Calculated properties

HSE06 run on 4H-SiC [P63mc], As on Si's site next to Be on Si's site, 4H polytype, charge 0, spin 1/2, on the hexagonal site of Si and the quasi-cubic site of Si, about C1 symmetry, nucleus: C with 3 Si at 1.86 Å, with the most spin finished: principal ¹³C hyperfine coupling constant of smallest magnitude = 17.5 MHz, ¹³C hyperfine tensor eigenvalue with the second-largest absolute value = 17.6 MHz, largest-magnitude principal value of the ¹³C hyperfine tensor = 174 MHz, core-polarization contribution to the ¹³C isotropic hyperfine coupling constant = -59.6 MHz
HSE06 run on cubic diamond (C), Ge(C)-S(C), charge -1, spin 1/2, about Cs symmetry, nucleus: C with 4 C at 1.53 to 1.59 Å, 4.56 Å from the atom with the most spin finished: principal ¹³C hyperfine coupling constant of smallest magnitude = 54.9 MHz, ¹³C hyperfine tensor eigenvalue with the second-largest absolute value = 55.8 MHz, largest-magnitude principal value of the ¹³C hyperfine tensor = 55.9 MHz, core-polarization contribution to the ¹³C isotropic hyperfine coupling constant = 1.70 MHz
HSE06 run on ordered Hf0.5Zr0.5O2 [Pc], C(O)-F(O), polar orthorhombic phase, Hf and Zr in alternate (001) planes, charge -2, spin 1/2, on the O site with 1 Hf and 2 Zr at a mean 2.11 Å and the O site with 2 Hf and 2 Zr at a mean 2.19 Å, about C1 symmetry, nucleus: C with 2 Zr at 2.09 to 2.15 Å and 2 Hf at 2.12 to 2.14 Å, part of the defect, 4.67 Å from the atom with the most spin finished: principal ¹³C hyperfine coupling constant of smallest magnitude = -0.16 MHz, ¹³C hyperfine tensor eigenvalue with the second-largest absolute value = 0.21 MHz, largest-magnitude principal value of the ¹³C hyperfine tensor = -0.25 MHz, core-polarization contribution to the ¹³C isotropic hyperfine coupling constant = 0.03 MHz